Simulation summary

Formula; Symmetry; Case; Functional; Result; measured
MgCdZn4Te6; P3m1; -; evGW@r2SCAN; computed smallest direct gap 2.341 eV; -
C8H18N2Te4; C2/m; -; DD-RSH-CAM; computed smallest direct gap 2.685 eV; -
HfZr3S3Se5; Cm; external pressure of 2 GPa; HSE06+D3(BJ); computed smallest direct gap 1.045 eV; -
C8H4N2Se2; P21/c; at the lattice parameters of C8H4N2S2; DFT-LDA; computed smallest direct gap 2.701 eV; -
sulphur; P3221; (11-20) in-plane biaxial strain of +1.5%; HSE06+D3; "computed smallest direct gap 3.495 eV; hole mass (harmonic mean over directions) 1.584 m_e; energy relative to the unstrained cell 2.416 meV/atom; mean in-plane stress, positive in tension 1.041 GPa"; -
NaMgYI6; P312; -; MN15-L; computed smallest direct gap 3.448 eV; -
In4SiS4; Cc; uniaxial strain ∥ [010]: +2%; DFT (PBEsol); computed smallest direct gap 0.728 eV; -
α-rhombohedral boron; -; (11-20) in-plane biaxial strain of +1.6%; optB88-vdW; computed smallest direct gap 1.954 eV; B (amorphous): smallest direct gap = 1.38 eV (film, from spectral dependence of imaginary permittivity, optical constants)